Simulation summary

r2SCAN+rVV10 run on orthorhombic caesium molybdate (112) surface finished: surface energy γ = 0.37 J m⁻²
r2SCAN+rVV10 run on SnHf3 (001) surface (space group Cmcm) finished: surface energy γ = 1.82 J m⁻²